compound & case & method & remark & bond dissociation energy at 0 K [eV] \\
\hline
the gas-phase dissociation Si(SH)3 → Si(SH)2 + SH & - & PBE0-D3(BJ)//ωB97X-D3(BJ) & not checked against measurements & 2.10 \\
dissociation of CoCl$_{2}$(C$_{2}$H$_{4}$) into CoCl(C$_{2}$H$_{4}$) and Cl in the gas phase & - & r2SCAN-D4//ωB97X-D3(BJ) & not checked against measurements & 2.84 \\
the gas-phase dissociation MoHCl3 → MoCl3 + H & - & PBE0-D3(BJ)//ωB97X-D3(BJ) & not checked against measurements & 2.31 \\
gas-phase dissociation GeCl3(NEt2) → GeCl2(NEt2) + Cl & - & ωB97M-V//ωB97X-D3(BJ) & not checked against measurements & 3.78 \\
dissociation of SiOF(OH) into SiF(OH) and O in the gas phase & - & ωB97M-V//ωB97X-D3(BJ) & not checked against measurements & 5.35 \\
gas-phase dissociation Mo(C4H6) → Mo + 1,3-C4H6 & ligand: butadiene & PBE0-D3(BJ)//ωB97X-D3(BJ) & not checked against measurements; a ground state's spin is unsure & 1.18 \\
gas-phase dissociation SnEtCl → SnEt + Cl & - & r2SCAN-D4//ωB97X-D3(BJ) & not checked against measurements & 4.02 \\
dissociation of CH$_{3}$CF$_{3}$ into CH$_{3}$CF$_{2}$ and F in the gas phase & parent molecule: 1,1,1-trifluoroethane & B2GP-PLYP-D3(BJ)//ωB97X-D3(BJ) & not checked against measurements & 5.32 \\
dissociation of Mo(O)H into MoO and H in the gas phase & - & B2GP-PLYP-D3(BJ)//ωB97X-D3(BJ) & not checked against measurements & 2.93 \\
gas-phase dissociation AlMeI → AlI + CH3 & - & ωB97M-V//ωB97X-D3(BJ) & not checked against measurements & 1.40 \\
gas-phase dissociation Fe(C2Me2)(CO)3 → Fe(CO)3 + MeC≡CMe & C2Me2: 2-butyne & B2GP-PLYP-D3(BJ)//ωB97X-D3(BJ) & not checked against measurements; the double hybrid and the other functionals disagree; spin-contaminated & 2.92 \\
the gas-phase dissociation GaCl3(PMe3) → GaCl2(PMe3) + Cl & - & r2SCAN-D4//ωB97X-D3(BJ) & not checked against measurements & 4.42 \\